| formula | space group | system | functional | wave-like tunneling fraction of κ_L at 300 K from the Boltzmann transport equation with a machine learning potential [%] | four-phonon scattering rate normalized to the total rate for heat-carrying phonons at 300 K (BTE with MLP force constants) [%] | phonon MFP at 50% of cumulative κ_L at 300 K from the Boltzmann transport equation with an MLIP [nm] | aa component of the lattice thermal conductivity tensor at 300 K (phonon Boltzmann equation, ML interatomic potential) [W/(m K)] | lattice thermal conductivity along the b axis at 300 K from the Boltzmann transport equation with a machine-learning potential [W/(m K)] | c-axis phonon thermal conductivity κ_ph at T = 300 K (Boltzmann transport equation, MLFF) [W/(m K)] |
|---|---|---|---|---|---|---|---|---|---|
| AlHg2CsTe4 | P3_121 | temperature: 300 | Boltzmann equation in PET-MAD, on a structure that the potential relaxed and DFT didn't | 46.00 | 21.0 | 5.0 | 0.30 | 0.30 | 0.15 |